First-principles data

one N atom replacing one O atom in a-InGaZnO4 cooled at a rate of 3 K ps⁻¹, O site, original bond lengths Ga–O 1.88 Å, Zn–O 2.02 and 2.10 Å, In–O 2.29 Å; HSE (remark: a learned potential made the glass; not checked against measurements, and a related check on crystals missed; a single hole may be bound too weakly; one site in one model); transition level below conduction band (0/-1) 0.85 eV; transition level above valence band (0/-1) 1.74 eV